DFT results

## 6L WSe₂ stack with AbA BcB AbA CaC BcB CaC stacking, sites lettered from the bottom, anions in capitals
rev-vdW-DF2 with spin-orbit coupling results
remark: not checked against measurements
layer-projected weight of the conduction band minimum (CBM) on layer 5 from the bottom: 40 %
layer-projected weight of the conduction band minimum (CBM) on layer 6 from the bottom: 14 %